Calculations on B4AlSbP2As2 (space group Imm2) with BEEF-vdW (remark: doubtful: the cell and its end members may not have kept one structure) yield a formation energy referenced to the Imm2 phases of B4AlP3As2 and B4AlSb3As2 of 23.12 meV atom⁻¹.